Calculated properties

Crystal & Symmetry & System & Method & Result \\
\hline
zinc-blende InP & F-43m & N on P's site next to interstitial H, charge +1, C3v symmetry & RPBE at r2SCAN's lattice & defect bond length d_H-N from a single-k-point calculation in the 64-site supercell 1.032 Å \\
c-boron nitride & - & interstitial hydrogen, C3v-symmetric defect, net charge 0 & RPBE at r2SCAN's lattice & defect bond length d_H-N from a single-k-point calculation in the 96-site supercell 1.043 Å; d(H···N) to the closest acceptor faced by the defect H (96-site supercell, 1 k-point) 2.051 Å \\
w-aluminium nitride & - & nitrogen self-interstitial adjacent to interstitial hydrogen, C1 geometry, q = +1 & RPBE at r2SCAN's lattice & hydrogen–nitrogen bond distance in the defect center 1.041 Å; H...N separation between the hydrogen of the defect and the closest acceptor it points towards 2.038 Å \\